[LDA] TiO₂ in the rutile structure, (100) film strained 25% of the way to the lattice of MoO2, space group Pnnm (remark: not checked against measurements): strain energy relative to the stress-free cell = 8.7 meV per formula unit, mean in-plane stress (positive if tensile) = -2.1 GPa, strain imposed on the film's plane through the basal lattice constant (positive if tensile) = 1.44 %, strain imposed on the film's plane through lattice constant c (positive if tensile) = -1.38 %
[LDA] perovskite CaZrO3, (110) film at +2% biaxial strain, space group Pnma (remark: not checked against measurements): strain energy relative to the stress-free cell = 23.3 meV per formula unit, mean in-plane stress (positive if tensile) = 3.3 GPa
[LDA] BaTiO₃ (perovskite), strained (001) film, lattice-matched in plane to SrVO₃, P4mm structure (remark: not checked against measurements): strain energy relative to the stress-free cell = 204.8 meV per formula unit, mean in-plane stress (positive if tensile) = -12.6 GPa, imposed biaxial strain (positive if tensile) = -4.35 %
[PBEsol] Ruddlesden-Popper form of Ba₂TiO₄, (001) film at 0% biaxial strain, space group Fmm2 (remark: not checked against measurements): strain energy relative to the stress-free cell = 0.1 meV per formula unit, mean in-plane stress (positive if tensile) = 0.0 GPa
[LDA] Ruddlesden-Popper form of Sr₅Ti₄O₁₃, (001) film at -0.5% biaxial strain, space group Ccce (remark: not checked against measurements): strain energy relative to the stress-free cell = 13.2 meV per formula unit, mean in-plane stress (positive if tensile) = -1.7 GPa
[r2SCAN+rVV10] perovskite SrTiO3 with 1 Zr for Ti in 4 formula units, (110) film at 0% biaxial strain, space group P1 (remark: not checked against measurements; for one orientation of the dopants): strain energy relative to the stress-free cell = 4.5 meV per formula unit, mean in-plane stress (positive if tensile) = -0.8 GPa
[PBEsol] anatase TiO₂:Sn (1 Sn_Ti per 8 f.u.), P2 film in (001) orientation, strained +2% along both in-plane directions (remark: not checked against measurements): strain energy relative to the stress-free cell = 23.2 meV per formula unit, mean in-plane stress (positive if tensile) = 5.2 GPa
[PBEsol] Ge-doped rutile TiO₂ (1 Ge replacing Ti in 8 formula units), (110) epilayer, biaxial strain +2%, SG Cm (remark: not checked against measurements; for one orientation of the dopants): strain energy relative to the stress-free cell = 32.6 meV per formula unit, mean in-plane stress (positive if tensile) = 7.6 GPa
[PBEsol] rutile TiO2, (100) film at -1% biaxial strain, space group Pnnm (remark: not checked against measurements; its symmetry isn't settled): strain energy relative to the stress-free cell = 6.0 meV per formula unit, mean in-plane stress (positive if tensile) = -3.1 GPa
[LDA] MgO (rock salt), (001) film at 0% biaxial strain, space group Fm-3m (remark: not checked against measurements): strain energy relative to the stress-free cell = 0.0 meV per formula unit, mean in-plane stress (positive if tensile) = 0.0 GPa
[LDA] TiO₂ in the rutile structure, (001) film, 25% of the mismatch with RuO₂ accommodated elastically, space group P42/mnm (remark: not checked against measurements): strain energy relative to the stress-free cell = 3.2 meV per formula unit, mean in-plane stress (positive if tensile) = -2.7 GPa, imposed biaxial strain (positive if tensile) = -0.67 %
[r2SCAN+rVV10] rutile TiO2 with 1 Al for Ti and 1 Ta for Ti in 8 formula units, lowest arrangement found, (001) film at -2% biaxial strain, space group Cm (remark: not checked against measurements): strain energy relative to the stress-free cell = 30.9 meV per formula unit, mean in-plane stress (positive if tensile) = -8.3 GPa
[LDA] Ba-substituted perovskite SrTiO₃ (3 Ba on Sr sites per 4 formula units), lowest arrangement found, (001) film at +3% biaxial strain, space group Pmm2 (remark: not checked against measurements; for one orientation of the dopants): strain energy relative to the stress-free cell = 63.4 meV per formula unit, mean in-plane stress (positive if tensile) = 5.2 GPa
[LDA] rutile TiO2 with 2 La for Ti and 1 O vacancy in 8 formula units, lowest arrangement found, (110) film at -2% biaxial strain, space group P1 (remark: not checked against measurements; the rutile cell is probably only metastable; the rutile cell is partly reconstructed; for one orientation of the dopants): strain energy relative to the stress-free cell = 14.6 meV per formula unit, mean in-plane stress (positive if tensile) = -3.2 GPa
[PBEsol] Hf-doped rutile TiO₂ (1 Hf replacing Ti in 8 formula units), (110) epitaxial film at a biaxial misfit strain of -2%, C2/m phase (remark: not checked against measurements; for one orientation of the dopants): strain energy relative to the stress-free cell = 37.3 meV per formula unit, mean in-plane stress (positive if tensile) = -10.3 GPa
[PBEsol] rock-salt MgO with 2 Be for Mg in 16 formula units, one quasi-random cell, (001) film clamped to the lattice of TiN, space group P1 (remark: not checked against measurements): strain energy relative to the stress-free cell = 0.3 meV per formula unit, mean in-plane stress (positive if tensile) = 0.9 GPa, imposed biaxial strain (positive if tensile) = 0.34 %
[LDA] anatase TiO2 with 2 Al for Ti and 1 O vacancy in 8 formula units, lowest arrangement found, (001) film at 0% biaxial strain, space group P-1 (remark: not checked against measurements; the anatase cell is partly reconstructed; its symmetry isn't settled): strain energy relative to the stress-free cell = 0.0 meV per formula unit, mean in-plane stress (positive if tensile) = 0.0 GPa
[r2SCAN+rVV10] anatase-phase TiO₂, (001) layer lattice-matched to SrRuO₃ by in-plane strain, P41212 symmetry (remark: not checked against measurements): strain energy relative to the stress-free cell = 79.5 meV per formula unit, mean in-plane stress (positive if tensile) = 9.1 GPa, imposed biaxial strain (positive if tensile) = 3.57 %
[PBEsol] rutile TiO2 with 2 Al for Ti and 1 O vacancy in 16 formula units, lowest arrangement found, (101) film clamped to the lattice of IrO2, space group P1 (remark: not checked against measurements; the rutile cell can't hold a distortion that may lower it; functionals give different space groups; for one orientation of the dopants): strain energy relative to the stress-free cell = 7.6 meV per formula unit, mean in-plane stress (positive if tensile) = -2.3 GPa, strain imposed on the film's plane through the basal lattice constant (positive if tensile) = -2.35 %, strain imposed on the film's plane through lattice constant c (positive if tensile) = 7.56 %
[LDA] CaHfO₃ (perovskite), (001) epitaxial film at a biaxial misfit strain of -2%, P21/m phase (remark: not checked against measurements): strain energy relative to the stress-free cell = 55.4 meV per formula unit, mean in-plane stress (positive if tensile) = -7.5 GPa
[PBEsol] Ruddlesden-Popper Ca3Ti2O7, (001) film at +2% biaxial strain, space group Cmc21 (remark: not checked against measurements): strain energy relative to the stress-free cell = 75.5 meV per formula unit, mean in-plane stress (positive if tensile) = 3.8 GPa
[LDA] rutile TiO2 with 1 Al for Ti and 1 interstitial H in 8 formula units, lowest arrangement found, (101) film clamped to the lattice of MoO2, space group P1 (remark: not checked against measurements; for one orientation of the dopants): strain energy relative to the stress-free cell = 108.6 meV per formula unit, mean in-plane stress (positive if tensile) = 11.3 GPa, strain imposed on the film's plane through the basal lattice constant (positive if tensile) = 6.06 %, strain imposed on the film's plane through lattice constant c (positive if tensile) = -5.34 %
[r2SCAN+rVV10] MgO (rock salt), strained (001) film, lattice-matched in plane to VN, I4/mmm structure (remark: not checked against measurements): strain energy relative to the stress-free cell = 22.4 meV per formula unit, mean in-plane stress (positive if tensile) = -9.3 GPa, imposed biaxial strain (positive if tensile) = -2.19 %
[PBEsol] Ca-substituted perovskite SrTiO₃ (4 Ca on Sr sites per 8 formula units), one quasi-random cell, (001) film at +1% biaxial strain, space group Pm (remark: not checked against measurements; the perovskite cell's tilts and polarity may come from its cation order; for one orientation of the dopants): strain energy relative to the stress-free cell = 7.6 meV per formula unit